{"formula": "WReS₃Se", "case": "isolated sheet, uniaxially strained in-plane by -1.5%, normal to a shortest lattice vector", "xc": "PBE", "remark": "doubtful", "electron work function [eV]": 4.38}
{"formula": "BiSbSe₃", "case": "isolated sheet, biaxial strain ε∥ = -1%", "xc": "LDA", "min. optical phonon freq. at Γ (imag. as negative) [cm^-1]": 49.72}
{"formula": "GeSc₂SeTe₃", "sg": "Imm2, #44", "xc": "PBEsol", "mean atomic volume [A^3/atom]": 26.9}
{"formula": "Zr₄Al₃C₆", "sg": "P6₃/mmc, #194", "case": "at p = 2.5 GPa", "xc": "r²SCAN", "(V − V0)/V0 [%]": -1.161}
{"formula": "Ba3HfZr2O9", "sg": "Cmmm", "xc": "PBE", "conduction-band effective mass [m0]": 0.48}
{"formula": "In₂O₂ClBr", "sg": "Pmm2, #25", "case": "strained +2.25% in shear between [100] and [001]", "xc": "r2SCAN+rVV10", "calculated Eg^dir [eV]": 2.707}
{"formula": "CdZnSiGeO₆", "sg": "R3, #146", "xc": "HSE06@PBE", "calculated band gap [eV]": 4.06}
{"formula": "AgBiAsI", "sg": "Pmc2₁, #26", "xc": "PET-OMAD-S (machine-learned potential)", "remark": "doubtful: it relaxed to a cell whose proportions differ from the given one's by over 8%", "ΔHf [eV atom⁻¹]": 0.17}